Computed values

SnS₂ (tin sulfide) (R3̄m), -1.6% (0001) biaxial strain by rVV10 → energy relative to the unstrained cell 5.260 meV/atom, mean in-plane stress, positive in tension -2.287 GPa